Relaxed structures from a DFT study of interstitial O near the interface of SiO2 on 4H-SiC(11-20)

They can include metastable forms and reference structures, such as a clean host or a free molecule. Learned potentials proposed many of the starting structures, and made any amorphous part.

A periodic cell (C80H4O58Si106, charge +2), relaxed in r2SCAN:
248
Lattice="10.6618 0 0 0 10.0772 0 0.455 0.5969 26.1351" pbc="T T T"
C 8.087 2.147 0.502
Si 2.794 0.178 0.622
C 2.804 2.102 0.579
C 6.404 9.555 0.642
Si 8.107 0.229 0.714
Si 4.545 5.221 0.717
C 4.537 7.107 0.672
C 10.026 7.242 0.72
Si 6.316 7.673 0.709
Si 1.001 2.658 0.757
Si 6.312 2.745 0.764
C 0.922 4.553 0.766
C 6.325 4.616 0.789
Si 9.915 5.371 0.773
C 1.075 9.539 0.765
Si 1.157 7.691 0.886
Si 9.016 2.758 2.136
Si 0.117 0.195 2.229
Si 5.432 0.176 2.175
C 5.446 2.064 2.248
Si 3.676 2.692 2.179
C 3.672 4.575 2.237
C 7.255 7.129 2.237
Si 9.033 7.792 2.229
C 3.662 9.64 2.198
C 9.004 9.682 2.225
C 0.106 2.079 2.254
C 9.014 4.646 2.258
Si 1.897 5.185 2.282
Si 7.236 5.247 2.308
Si 3.7 7.737 2.257
C 1.965 7.054 2.37
C 2.781 2.078 3.736
C 8.119 2.107 3.709
C 6.345 9.636 3.728
Si 2.788 0.186 3.75
Si 8.115 0.213 3.757
Si 1 2.699 3.79
Si 6.337 2.701 3.777
C 1.003 4.58 3.812
C 6.333 4.589 3.804
Si 4.561 5.22 3.78
Si 9.899 5.234 3.801
C 4.596 7.118 3.778
C 9.902 7.134 3.778
Si 1.023 7.739 3.824
Si 6.363 7.752 3.776
C 1.015 9.628 3.766
Si 0.122 0.182 5.31
Si 5.451 0.181 5.287
C 0.116 2.073 5.321
C 5.451 2.074 5.309
Si 3.672 2.698 5.288
Si 9.006 2.708 5.285
C 3.674 4.587 5.316
C 9.006 4.594 5.325
Si 1.901 5.218 5.334
Si 7.231 5.224 5.329
C 1.909 7.112 5.347
C 7.242 7.118 5.311
Si 3.686 7.739 5.311
Si 9.012 7.749 5.314
C 3.677 9.627 5.293
C 9.002 9.639 5.297
Si 2.787 0.177 6.837
Si 8.117 0.182 6.839
C 2.784 2.071 6.831
C 8.115 2.075 6.832
Si 6.339 2.696 6.846
Si 4.568 5.217 6.85
C 4.575 7.109 6.842
C 9.905 7.115 6.849
Si 6.349 7.737 6.842
C 6.342 9.625 6.83
Si 1.007 2.696 6.858
C 1.012 4.583 6.87
C 6.342 4.583 6.86
Si 9.901 5.221 6.855
Si 1.019 7.737 6.869
C 1.011 9.625 6.851
C 5.448 2.065 8.388
C 10.778 2.069 8.404
Si 3.671 2.691 8.368
Si 9.005 2.696 8.377
C 3.68 4.578 8.391
C 9.012 4.582 8.391
Si 1.907 5.214 8.401
Si 7.239 5.215 8.386
C 1.911 7.108 8.4
C 7.243 7.107 8.373
Si 3.686 7.729 8.375
Si 9.018 7.734 8.385
C 3.677 9.617 8.377
C 9.007 9.622 8.379
Si 5.451 10.249 8.373
Si 10.782 10.253 8.391
C 2.777 2.057 9.902
C 8.112 2.063 9.923
Si 1.004 2.692 9.944
Si 6.339 2.689 9.921
C 1.023 4.576 9.946
C 6.352 4.572 9.929
Si 4.578 5.206 9.921
Si 9.912 5.211 9.918
C 4.585 7.097 9.899
C 9.918 7.103 9.918
Si 1.026 7.729 9.934
Si 6.361 7.725 9.904
C 1.007 9.621 9.934
C 6.341 9.615 9.913
Si 2.783 10.241 9.916
Si 8.117 10.245 9.917
Si 3.658 2.679 11.422
Si 7.258 5.202 11.45
C 7.279 7.094 11.424
Si 3.698 7.707 11.427
Si 5.439 10.239 11.447
C 5.433 2.055 11.473
C 10.767 2.074 11.518
Si 8.996 2.689 11.455
C 3.692 4.557 11.466
C 9.032 4.572 11.459
Si 1.925 5.208 11.479
C 1.926 7.099 11.466
Si 9.05 7.727 11.458
C 3.674 9.598 11.458
C 9.005 9.615 11.455
Si 10.778 10.251 11.481
C 2.735 2.026 12.917
C 4.645 7.031 12.9
Si 6.389 7.718 12.932
C 8.074 2.028 13.005
Si 6.328 2.682 12.995
C 6.374 4.551 13.012
Si 4.598 5.152 13.007
Si 9.953 5.223 12.977
C 9.956 7.105 13.005
Si 1.074 7.735 13.022
C 0.997 9.61 13.018
C 6.309 9.611 12.975
Si 2.761 10.225 12.989
Si 8.092 10.209 12.995
Si 1.008 2.722 13.063
C 1.086 4.615 13.059
Si 3.542 2.601 14.437
Si 3.867 7.657 14.41
Si 8.972 2.718 14.451
C 9.045 4.593 14.482
Si 7.301 5.279 14.484
C 7.265 7.134 14.46
Si 9.026 7.679 14.535
C 3.708 9.525 14.498
C 8.988 9.54 14.481
Si 10.706 10.194 14.533
C 5.354 2.004 14.596
C 10.723 2.015 14.595
C 3.734 4.484 14.613
Si 1.991 5.318 14.618
C 2.081 7.207 14.556
Si 5.482 10.182 14.569
H 8.502 9.917 15.389
H 2.885 2.062 15.645
O 4.768 7.236 15.732
O 5.523 2.648 15.84
O 0.965 5.043 15.844
O 6.456 4.951 15.843
O 6.212 9.435 15.822
O 3.074 9.487 15.805
Si 10.013 5.286 15.938
O 9.709 6.898 15.854
Si 6.316 7.786 15.931
O 0.573 9.447 15.888
O 8.449 2.312 15.963
O 0.336 2.41 15.989
Si 5.005 4.263 16.008
Si 1.801 8.397 16.015
Si 9.678 2.76 16.96
O 9.604 4.379 17.23
O 7.058 7.381 17.279
O 1.742 7.611 17.411
O 4.44 4.493 17.477
O 9.673 1.963 18.326
Si 7.306 7.834 18.836
Si 4.655 4.179 19.048
Si 1.767 7.742 19.034
O 5.92 8.7 19.04
O 8.595 8.824 18.98
O 8.098 6.306 19.33
O 4.041 2.737 19.363
O 6.225 4.222 19.423
O 3.285 8.143 19.36
O 0.597 8.776 19.434
Si 9.382 1.999 19.915
O 3.9 5.298 19.906
O 1.524 6.381 19.891
Si 4.612 8.83 19.951
Si 9.794 9.094 20.037
O 4.208 10.374 19.986
O 7.847 2.361 20.219
O 1.823 1.725 20.28
O 7.192 6.872 20.269
Si 3.44 1.627 20.356
O 9.733 0.556 20.499
O 10.307 3.091 20.654
Si 6.96 3.594 20.716
Si 2.594 5.578 20.816
Si 1.107 2.81 21.263
O 1.907 4.213 21.314
O 4.948 8.206 21.409
O 9.566 8.261 21.4
O 7.85 4.644 21.587
O 5.842 3.17 21.785
O 3.662 1.861 21.942
O 3.163 6.391 22.111
Si 4.555 7.118 22.526
Si 5 2.195 22.739
Si 7.31 5.605 22.733
O 5.758 6.015 22.714
O 1.002 2.237 22.791
Si 8.966 8.286 22.878
O 5.856 0.87 23.026
O 8.249 6.844 23.07
O 7.928 9.488 23.19
Si 7.158 0.618 23.942
O 8.002 2.042 23.918
O 4.42 7.892 23.936
O 10.186 8.358 23.947
O 10.013 3.759 23.992
O 4.612 2.952 24.099
Si 0.857 3.118 24.128
O 2.224 4.003 24.307
O 7.565 4.741 24.266
Si 8.673 3.252 24.743
Si 3.627 3.69 25.125
Si 3.95 8.372 25.387
Si 10.306 9.026 25.398
O 6.455 10.496 25.416
O 4.283 5.132 25.537
O 7.466 7.489 25.523
O 0.96 10.004 25.543
O 3.86 10.011 25.482
O 9.133 10.152 25.515
O 0.716 2.495 25.625
Si 7.773 5.887 25.557
H 6.034 2.928 25.706
O 9.358 5.607 25.672
O 2.459 7.767 25.706
H 1.905 5.55 26.031

A periodic cell (C80H4O58Si106, charge +1, net moment 1 μB), relaxed in r2SCAN:
248
Lattice="10.6618 0 0 0 10.0772 0 0.455 0.5969 26.1351" pbc="T T T"
C 8.104 2.113 0.527
Si 2.807 0.172 0.639
C 2.821 2.089 0.599
C 6.418 9.521 0.631
Si 8.118 0.216 0.725
Si 4.573 5.194 0.713
C 4.548 7.086 0.668
Si 6.341 7.628 0.682
Si 1.019 2.646 0.777
Si 6.332 2.729 0.767
C 0.936 4.542 0.782
C 6.341 4.602 0.807
Si 9.925 5.363 0.783
C 10.053 7.233 0.762
C 1.092 9.529 0.786
Si 1.175 7.681 0.914
Si 9.02 2.737 2.135
Si 0.125 0.185 2.241
Si 5.448 0.159 2.167
Si 3.697 2.679 2.188
C 3.687 4.562 2.241
C 7.27 7.113 2.235
Si 9.044 7.779 2.245
C 3.677 9.625 2.208
C 9.015 9.666 2.24
C 5.461 2.047 2.26
C 0.117 2.067 2.271
C 9.027 4.628 2.267
Si 1.913 5.172 2.289
Si 7.248 5.23 2.302
Si 3.72 7.721 2.257
C 1.986 7.04 2.39
C 2.792 2.068 3.744
C 8.131 2.096 3.723
C 6.357 9.624 3.73
Si 2.8 0.177 3.753
Si 8.125 0.204 3.762
Si 1.011 2.69 3.797
Si 6.349 2.691 3.78
C 1.016 4.57 3.821
C 6.348 4.579 3.812
Si 4.577 5.208 3.779
Si 9.909 5.221 3.803
C 4.612 7.107 3.782
C 9.915 7.122 3.792
Si 1.035 7.728 3.833
Si 6.379 7.74 3.769
C 1.027 9.618 3.776
Si 0.13 0.177 5.313
Si 5.461 0.175 5.282
C 0.124 2.067 5.33
C 5.459 2.067 5.315
Si 3.682 2.692 5.29
Si 9.014 2.702 5.289
C 3.685 4.581 5.318
C 9.016 4.587 5.332
Si 1.912 5.212 5.337
Si 7.241 5.217 5.329
C 7.253 7.111 5.312
Si 3.698 7.732 5.309
Si 9.022 7.742 5.318
C 3.687 9.62 5.297
C 9.012 9.632 5.304
C 1.922 7.106 5.356
Si 2.795 0.175 6.834
Si 8.124 0.18 6.838
C 2.79 2.069 6.834
C 8.121 2.074 6.838
Si 6.346 2.695 6.846
Si 4.576 5.215 6.849
C 4.584 7.108 6.843
Si 6.357 7.735 6.836
C 6.349 9.623 6.829
Si 1.014 2.695 6.86
C 1.02 4.582 6.874
C 6.35 4.582 6.863
Si 9.909 5.218 6.857
C 9.913 7.113 6.855
Si 1.027 7.735 6.87
C 1.018 9.624 6.855
C 5.451 2.069 8.388
C 10.782 2.073 8.407
Si 3.675 2.694 8.368
Si 9.009 2.699 8.378
C 3.686 4.581 8.39
C 9.017 4.585 8.392
Si 1.912 5.216 8.401
Si 7.244 5.217 8.384
C 1.917 7.111 8.402
C 7.249 7.11 8.37
Si 3.691 7.732 8.37
Si 9.023 7.737 8.382
C 3.681 9.62 8.376
C 9.011 9.625 8.38
Si 5.455 10.252 8.366
Si 10.786 10.257 8.389
C 2.778 2.066 9.9
C 8.113 2.071 9.924
Si 1.005 2.7 9.945
Si 6.34 2.697 9.919
C 1.024 4.584 9.945
C 6.354 4.581 9.927
Si 4.58 5.214 9.918
Si 9.914 5.218 9.917
C 4.588 7.105 9.896
C 9.921 7.111 9.917
Si 1.028 7.737 9.929
Si 6.363 7.734 9.893
C 1.008 9.629 9.933
C 6.342 9.623 9.906
Si 2.784 10.25 9.909
Si 8.118 10.253 9.912
Si 3.656 2.692 11.42
Si 7.256 5.215 11.446
C 7.279 7.107 11.413
Si 3.696 7.721 11.417
Si 9.05 7.74 11.449
Si 5.436 10.255 11.433
C 5.431 2.07 11.468
C 10.765 2.087 11.519
Si 8.995 2.701 11.456
C 3.69 4.571 11.462
C 9.03 4.585 11.456
Si 1.923 5.22 11.476
C 1.926 7.112 11.46
C 3.671 9.612 11.451
C 9.003 9.627 11.451
Si 10.776 10.264 11.474
C 2.729 2.046 12.912
C 4.644 7.048 12.889
Si 6.383 7.738 12.908
C 8.069 2.047 13.003
Si 6.324 2.702 12.99
C 6.369 4.571 13.008
Si 4.593 5.171 12.999
Si 9.948 5.238 12.971
C 9.956 7.119 12.995
Si 1.071 7.752 13.009
C 0.991 9.628 13.012
C 6.303 9.632 12.96
Si 2.753 10.245 12.978
Si 8.085 10.227 12.984
Si 1.003 2.737 13.069
C 1.08 4.631 13.055
Si 3.536 2.628 14.43
C 7.265 7.156 14.43
Si 3.858 7.686 14.389
Si 8.964 2.736 14.453
C 9.034 4.612 14.477
Si 7.29 5.301 14.478
C 2.077 7.223 14.536
Si 9.024 7.7 14.517
C 3.702 9.546 14.477
C 8.984 9.558 14.47
Si 5.458 10.223 14.537
Si 10.696 10.217 14.524
C 5.344 2.042 14.576
C 10.712 2.037 14.601
C 3.726 4.512 14.605
Si 1.983 5.34 14.608
H 8.495 9.932 15.377
H 2.88 2.093 15.639
O 4.773 7.277 15.713
O 5.516 2.682 15.831
O 6.441 4.997 15.844
O 0.956 5.06 15.833
O 9.7 6.92 15.839
O 3.063 9.501 15.792
O 6.202 9.488 15.787
Si 10.006 5.308 15.926
Si 6.315 7.843 15.865
O 0.563 9.466 15.877
O 8.431 2.34 15.967
O 0.316 2.426 16.009
Si 4.993 4.295 16.002
Si 1.79 8.413 15.983
Si 9.655 2.792 16.97
O 9.59 4.416 17.225
O 7.109 7.529 17.21
O 1.701 7.599 17.36
O 4.411 4.532 17.466
O 9.617 2.03 18.356
Si 7.26 8.011 18.742
Si 4.623 4.153 19.027
Si 1.811 7.701 18.976
O 8.7 8.701 18.994
O 5.96 8.9 19.095
O 3.379 8.003 19.205
O 3.91 2.752 19.304
O 6.193 4.043 19.351
O 0.689 8.769 19.447
O 7.158 6.562 19.514
O 3.959 10.357 19.736
O 1.546 6.332 19.81
Si 4.546 8.885 19.878
Si 9.36 2.001 19.955
O 3.94 5.267 19.957
Si 9.88 9.06 20.066
Si 3.355 1.624 20.299
O 1.746 1.749 20.307
O 7.833 2.318 20.327
O 9.742 0.534 20.453
O 10.261 3.096 20.721
Si 6.917 3.574 20.721
Si 2.593 5.572 20.802
O 7.339 7.267 20.803
Si 1.072 2.832 21.311
O 1.89 4.226 21.33
O 7.755 4.761 21.431
O 4.755 8.398 21.399
O 9.745 8.283 21.47
O 5.802 3.192 21.8
O 3.721 1.737 21.866
Si 7.242 6.157 22.019
O 3.088 6.464 22.068
O 5.711 6.173 22.54
Si 4.465 7.228 22.475
Si 5.011 2.147 22.722
O 1.037 2.235 22.824
Si 9.042 8.264 22.915
O 5.921 0.859 23.002
O 8.267 6.829 23.073
O 7.994 9.466 23.183
Si 7.215 0.597 23.937
O 8.09 1.976 23.935
O 4.369 7.918 23.924
O 10.042 3.74 24.038
O 10.233 8.302 24.007
O 4.551 2.852 24.088
Si 0.865 3.108 24.17
O 2.231 4.002 24.339
O 7.598 4.532 24.445
Si 8.65 3.266 24.744
Si 3.641 3.658 25.132
Si 3.953 8.367 25.399
Si 10.328 8.998 25.443
O 6.48 10.449 25.397
O 4.317 5.092 25.532
Si 7.785 5.798 25.494
O 7.456 7.424 25.502
O 3.869 10.005 25.5
O 9.154 10.112 25.542
O 0.98 9.985 25.569
O 0.755 2.458 25.655
H 6.019 2.87 25.746
O 9.394 5.651 25.674
O 2.466 7.757 25.729
H 1.918 5.53 26.044

A periodic cell (C80H4O58Si106, charge -1, net moment 1 μB), relaxed in r2SCAN:
248
Lattice="10.6618 0 0 0 10.0772 0 0.455 0.5969 26.1351" pbc="T T T"
Si 2.813 0.15 0.63
C 2.824 2.072 0.604
C 8.095 2.091 0.573
C 4.564 7.064 0.644
C 6.433 9.469 0.643
Si 4.55 5.18 0.703
C 10.054 7.241 0.742
Si 6.377 7.56 0.675
Si 8.122 0.197 0.752
Si 1.028 2.64 0.801
Si 6.321 2.689 0.778
C 0.966 4.533 0.817
Si 9.966 5.37 0.781
C 1.096 9.521 0.771
Si 1.173 7.676 0.888
C 6.226 4.506 0.988
Si 9.021 2.726 2.145
Si 5.459 0.116 2.176
Si 0.128 0.17 2.231
Si 3.702 2.659 2.193
C 7.286 7.093 2.248
Si 3.729 7.701 2.24
Si 9.059 7.77 2.233
C 3.683 9.603 2.203
C 5.456 2.003 2.278
C 0.119 2.055 2.286
C 3.684 4.545 2.255
C 9.044 4.618 2.251
Si 1.923 5.164 2.308
Si 7.276 5.219 2.3
C 9.02 9.652 2.264
C 1.99 7.032 2.376
Si 2.806 0.161 3.748
C 2.795 2.054 3.75
C 8.136 2.085 3.735
C 6.365 9.604 3.745
Si 8.133 0.19 3.774
Si 1.014 2.678 3.806
Si 6.353 2.673 3.784
C 1.02 4.559 3.833
C 6.361 4.563 3.822
Si 4.59 5.193 3.778
Si 9.916 5.212 3.801
C 4.62 7.093 3.775
C 9.925 7.111 3.79
Si 1.044 7.718 3.823
Si 6.389 7.721 3.771
C 1.033 9.607 3.773
Si 0.138 0.167 5.312
Si 5.468 0.163 5.288
C 0.129 2.057 5.338
C 5.465 2.056 5.322
Si 3.688 2.681 5.293
Si 9.019 2.692 5.296
C 3.694 4.571 5.32
C 9.025 4.579 5.332
Si 1.919 5.202 5.343
Si 7.25 5.204 5.337
C 7.261 7.099 5.318
Si 3.706 7.72 5.303
Si 9.031 7.731 5.316
C 3.693 9.609 5.296
C 9.019 9.623 5.314
C 1.929 7.098 5.352
Si 2.801 0.168 6.834
Si 8.13 0.173 6.844
C 2.797 2.062 6.837
C 8.127 2.068 6.844
C 4.591 7.101 6.841
Si 6.365 7.728 6.84
C 6.355 9.616 6.836
Si 1.02 2.687 6.867
Si 6.35 2.687 6.855
C 1.028 4.575 6.877
C 6.357 4.575 6.869
Si 4.583 5.206 6.852
Si 9.916 5.211 6.859
C 9.921 7.107 6.856
Si 1.034 7.728 6.867
C 1.024 9.617 6.855
C 5.459 2.066 8.395
C 10.789 2.069 8.411
Si 3.682 2.689 8.375
Si 9.014 2.694 8.387
C 3.692 4.577 8.391
C 9.024 4.582 8.392
Si 1.918 5.21 8.405
Si 7.249 5.212 8.393
C 1.923 7.106 8.4
C 7.255 7.106 8.376
Si 3.698 7.728 8.369
Si 9.028 7.733 8.384
C 3.686 9.616 8.376
C 9.016 9.622 8.385
Si 5.462 10.249 8.373
Si 10.792 10.252 8.391
C 2.786 2.065 9.905
C 8.119 2.072 9.928
Si 6.343 2.694 9.935
C 1.03 4.583 9.945
C 6.361 4.582 9.93
Si 4.586 5.21 9.924
Si 9.918 5.215 9.921
C 4.593 7.104 9.893
C 9.925 7.11 9.918
Si 1.033 7.736 9.928
Si 6.367 7.734 9.901
C 1.012 9.628 9.933
C 6.346 9.624 9.911
Si 2.79 10.249 9.912
Si 8.123 10.254 9.918
Si 1.012 2.696 9.954
Si 3.666 2.69 11.436
C 7.281 7.113 11.421
Si 3.702 7.723 11.417
C 3.675 9.614 11.449
Si 5.44 10.263 11.443
C 5.442 2.077 11.478
C 10.771 2.089 11.517
Si 9.001 2.7 11.467
C 3.696 4.572 11.46
C 9.034 4.588 11.454
Si 1.93 5.218 11.478
Si 7.257 5.217 11.456
C 1.929 7.113 11.455
Si 9.051 7.744 11.453
C 9.005 9.631 11.454
Si 10.779 10.267 11.475
C 2.732 2.05 12.916
C 4.648 7.049 12.881
Si 6.382 7.752 12.921
C 8.083 2.06 13.001
Si 6.329 2.704 13.034
C 1.081 4.632 13.05
C 6.377 4.584 13.006
Si 4.597 5.173 13.004
Si 9.951 5.24 12.97
C 9.954 7.123 12.994
Si 1.071 7.755 13.006
C 0.992 9.631 13.008
C 6.301 9.645 12.967
Si 2.755 10.248 12.982
Si 8.081 10.239 12.987
Si 1.014 2.736 13.072
Si 3.562 2.618 14.443
C 7.263 7.174 14.446
Si 3.848 7.699 14.373
Si 8.97 2.742 14.457
C 9.036 4.621 14.474
Si 7.29 5.316 14.477
C 2.072 7.218 14.518
Si 9.019 7.712 14.518
C 3.708 9.539 14.461
C 8.985 9.568 14.467
Si 10.695 10.225 14.52
Si 5.43 10.25 14.548
C 10.716 2.045 14.603
C 5.347 2.065 14.556
C 3.726 4.519 14.596
Si 1.991 5.341 14.601
H 8.492 9.938 15.374
H 2.863 2.101 15.634
O 4.76 7.284 15.694
O 6.449 5.016 15.837
O 0.955 5.061 15.822
O 9.698 6.93 15.838
O 3.057 9.489 15.791
O 6.19 9.502 15.786
O 5.463 2.707 15.878
Si 10.009 5.32 15.919
Si 6.294 7.856 15.889
O 0.56 9.463 15.865
O 0.325 2.43 16.016
O 8.442 2.352 15.976
Si 5 4.308 16.001
Si 1.788 8.406 15.96
Si 9.669 2.806 16.975
O 9.594 4.433 17.221
O 7.011 7.538 17.27
O 1.68 7.569 17.318
O 4.423 4.681 17.444
O 9.657 2.073 18.374
Si 7.082 7.968 18.837
Si 1.735 7.75 18.931
Si 4.487 4.225 18.991
O 3.648 2.864 19.094
O 8.607 8.463 19.095
O 5.896 9.054 19.095
O 3.3 8.075 19.173
O 0.593 8.828 19.306
O 5.993 3.967 19.452
O 6.587 6.665 19.64
O 3.857 10.47 19.581
O 1.436 6.398 19.78
Si 4.447 9.011 19.819
O 3.789 5.305 19.944
Si 9.304 1.986 19.957
Si 9.819 8.986 20.075
Si 3.305 1.739 20.181
O 7.801 2.429 20.273
O 9.543 0.472 20.373
O 1.706 1.764 20.371
Si 6.919 3.686 20.748
O 10.196 3.019 20.817
Si 2.459 5.641 20.795
O 7.709 5.022 21.19
Si 6.938 6.464 21.23
O 1.762 4.293 21.344
Si 1.03 2.847 21.361
O 4.551 8.612 21.38
O 9.984 8.299 21.511
O 7.626 7.846 21.59
O 3.887 1.965 21.663
O 6.051 3.292 22.036
O 2.951 6.579 22.027
O 5.577 6.296 22.127
Si 4.359 7.336 22.362
Si 5.081 2.213 22.706
Si 8.88 8.164 22.749
O 1.089 2.239 22.868
O 5.872 0.855 23.025
O 8.59 6.616 23.336
O 8.015 9.472 23.329
O 4.38 7.878 23.889
O 10.164 8.374 23.935
Si 7.174 0.577 23.962
O 7.988 1.995 24.009
O 9.993 3.649 24.042
O 4.469 2.824 24.064
Si 0.841 3.097 24.207
O 2.187 4.024 24.385
O 7.617 4.556 24.629
Si 8.614 3.24 24.822
Si 8.269 6.063 24.777
Si 3.616 3.649 25.131
Si 3.966 8.342 25.366
Si 10.331 9.016 25.354
O 6.451 10.421 25.434
O 4.307 5.076 25.522
O 1.02 9.964 25.538
O 3.867 9.979 25.489
O 9.595 5.625 25.593
O 7.511 7.296 25.57
O 9.214 10.172 25.582
O 0.742 2.455 25.694
O 2.485 7.732 25.722
H 6.01 2.834 25.753
H 1.947 5.519 26.079

A periodic cell (C80H4O58Si106, charge +1, net moment 1 μB), relaxed in r2SCAN:
248
Lattice="10.6618 0 0 0 10.0772 0 0.455 0.5969 26.1351" pbc="T T T"
C 8.105 2.107 0.53
Si 2.808 0.166 0.642
C 2.822 2.083 0.602
C 6.419 9.515 0.635
Si 8.119 0.209 0.728
Si 4.574 5.188 0.717
C 4.549 7.08 0.672
Si 6.341 7.622 0.685
Si 1.02 2.64 0.78
Si 6.333 2.723 0.77
C 0.937 4.535 0.785
C 6.342 4.595 0.81
Si 9.925 5.357 0.786
C 10.054 7.227 0.765
C 1.093 9.523 0.789
Si 1.176 7.675 0.917
Si 9.021 2.731 2.139
Si 0.126 0.178 2.244
Si 5.449 0.153 2.17
Si 3.698 2.673 2.191
C 3.688 4.555 2.244
C 7.271 7.107 2.238
Si 9.045 7.772 2.248
C 3.678 9.619 2.211
C 9.016 9.659 2.243
C 5.462 2.041 2.264
C 0.118 2.061 2.274
C 9.028 4.622 2.27
Si 1.914 5.166 2.292
Si 7.249 5.224 2.305
Si 3.721 7.715 2.261
C 1.987 7.034 2.393
C 2.793 2.062 3.747
C 8.132 2.09 3.726
C 6.358 9.617 3.733
Si 2.801 0.17 3.756
Si 8.126 0.198 3.766
Si 1.012 2.684 3.8
Si 6.35 2.685 3.783
C 1.017 4.564 3.824
C 6.349 4.573 3.815
Si 4.578 5.202 3.782
Si 9.91 5.215 3.806
C 4.613 7.101 3.785
C 9.916 7.116 3.795
Si 1.036 7.722 3.836
Si 6.38 7.733 3.772
C 1.028 9.612 3.779
Si 0.131 0.171 5.316
Si 5.462 0.169 5.286
C 0.125 2.061 5.333
C 5.46 2.061 5.318
Si 3.683 2.686 5.293
Si 9.015 2.696 5.292
C 3.686 4.575 5.321
C 9.017 4.581 5.334
Si 1.913 5.206 5.34
Si 7.242 5.21 5.332
C 7.254 7.105 5.315
Si 3.699 7.726 5.312
Si 9.023 7.735 5.321
C 3.688 9.614 5.3
C 9.013 9.626 5.307
C 1.923 7.1 5.359
Si 2.796 0.169 6.837
Si 8.125 0.174 6.841
C 2.791 2.063 6.837
C 8.122 2.067 6.841
Si 6.347 2.689 6.85
C 4.585 7.101 6.846
Si 6.358 7.729 6.839
C 6.35 9.616 6.832
Si 1.015 2.689 6.863
C 1.021 4.575 6.877
C 6.351 4.576 6.866
Si 4.577 5.208 6.852
Si 9.91 5.212 6.86
C 9.915 7.107 6.858
Si 1.028 7.729 6.873
C 1.019 9.617 6.858
C 5.453 2.062 8.391
C 10.783 2.066 8.41
Si 3.676 2.688 8.371
Si 9.01 2.692 8.381
C 3.687 4.575 8.393
C 9.018 4.578 8.395
Si 1.913 5.209 8.404
Si 7.245 5.211 8.387
C 1.918 7.104 8.405
C 7.25 7.103 8.373
Si 3.692 7.726 8.373
Si 9.024 7.73 8.385
C 3.682 9.614 8.379
C 9.012 9.619 8.383
Si 5.456 10.246 8.369
Si 10.787 10.25 8.392
C 2.779 2.059 9.903
C 8.114 2.064 9.927
Si 1.006 2.693 9.948
Si 6.341 2.69 9.922
C 1.026 4.577 9.948
C 6.355 4.574 9.93
Si 4.581 5.207 9.921
Si 9.915 5.211 9.92
C 4.589 7.098 9.899
C 9.922 7.104 9.92
Si 1.03 7.731 9.932
Si 6.364 7.727 9.896
C 1.009 9.623 9.936
C 6.344 9.616 9.909
Si 2.785 10.243 9.913
Si 8.12 10.246 9.915
Si 3.658 2.686 11.423
Si 7.257 5.208 11.448
C 7.281 7.1 11.416
Si 3.698 7.714 11.42
Si 5.437 10.248 11.437
C 5.433 2.063 11.471
C 10.766 2.08 11.522
Si 8.996 2.694 11.459
C 3.692 4.564 11.465
C 9.031 4.578 11.459
Si 1.925 5.213 11.479
C 1.927 7.105 11.463
Si 9.052 7.733 11.452
C 3.672 9.606 11.454
C 9.004 9.621 11.454
Si 10.777 10.258 11.477
C 2.731 2.039 12.915
C 4.645 7.041 12.892
Si 6.385 7.732 12.911
C 8.07 2.04 13.006
Si 6.325 2.695 12.993
C 6.37 4.564 13.011
Si 4.594 5.164 13.002
Si 9.95 5.231 12.974
C 9.957 7.113 12.998
Si 1.073 7.746 13.012
C 0.993 9.621 13.015
C 6.304 9.625 12.963
Si 2.755 10.238 12.981
Si 8.086 10.22 12.987
Si 1.004 2.731 13.071
C 1.081 4.624 13.058
Si 3.538 2.622 14.433
C 7.266 7.149 14.433
Si 3.86 7.679 14.392
Si 8.966 2.729 14.456
C 9.035 4.606 14.479
Si 7.291 5.294 14.48
C 2.078 7.216 14.54
Si 9.025 7.693 14.52
C 3.703 9.539 14.481
C 8.985 9.551 14.473
Si 5.46 10.216 14.541
Si 10.697 10.21 14.527
C 5.346 2.035 14.579
C 10.714 2.03 14.604
C 3.727 4.505 14.607
Si 1.985 5.333 14.611
H 8.496 9.925 15.38
H 2.881 2.087 15.642
O 4.774 7.27 15.716
O 5.517 2.675 15.834
O 6.443 4.989 15.846
O 0.958 5.053 15.836
O 9.702 6.912 15.842
O 3.065 9.494 15.795
O 6.204 9.481 15.79
Si 10.008 5.301 15.929
Si 6.317 7.835 15.868
O 0.565 9.459 15.88
O 8.433 2.333 15.969
O 0.317 2.419 16.012
Si 4.995 4.289 16.005
Si 1.791 8.406 15.987
Si 9.656 2.784 16.973
O 9.591 4.408 17.228
O 7.113 7.52 17.211
O 1.702 7.593 17.363
O 4.412 4.527 17.468
O 9.619 2.021 18.358
Si 7.263 8.001 18.744
Si 4.622 4.152 19.031
Si 1.81 7.699 18.98
O 8.7 8.697 18.997
O 5.961 8.885 19.096
O 3.373 8.015 19.211
O 3.9 2.757 19.312
O 6.192 4.036 19.354
O 0.686 8.765 19.449
O 7.168 6.551 19.515
O 3.986 10.364 19.746
O 1.549 6.331 19.815
Si 4.55 8.883 19.883
Si 9.361 1.995 19.957
O 3.944 5.272 19.957
Si 9.879 9.056 20.07
Si 3.358 1.622 20.306
O 1.748 1.735 20.313
O 7.835 2.313 20.328
O 9.741 0.529 20.458
O 10.264 3.09 20.72
Si 6.918 3.568 20.723
Si 2.596 5.568 20.804
O 7.341 7.258 20.804
Si 1.075 2.824 21.311
O 1.896 4.217 21.325
O 7.756 4.753 21.435
O 4.756 8.39 21.403
O 9.745 8.277 21.473
O 5.804 3.184 21.803
O 3.718 1.738 21.874
Si 7.243 6.15 22.022
O 3.09 6.456 22.073
O 5.712 6.166 22.543
Si 4.466 7.221 22.479
Si 5.011 2.143 22.727
O 1.037 2.231 22.826
Si 9.042 8.258 22.919
O 5.92 0.853 23.006
O 8.268 6.823 23.076
O 7.993 9.46 23.186
Si 7.215 0.591 23.94
O 8.09 1.969 23.938
O 4.37 7.911 23.927
O 10.043 3.734 24.042
O 10.233 8.296 24.01
O 4.555 2.848 24.093
Si 0.865 3.102 24.173
O 2.232 3.995 24.341
O 7.598 4.526 24.449
Si 8.65 3.26 24.747
Si 3.642 3.652 25.136
Si 3.954 8.36 25.403
Si 10.329 8.992 25.446
O 6.481 10.443 25.4
O 4.318 5.087 25.535
Si 7.786 5.792 25.497
O 7.457 7.418 25.506
O 3.87 9.999 25.503
O 9.155 10.106 25.545
O 0.981 9.979 25.572
O 0.757 2.452 25.658
H 6.02 2.864 25.749
O 9.394 5.645 25.678
O 2.467 7.751 25.732
H 1.919 5.525 26.048
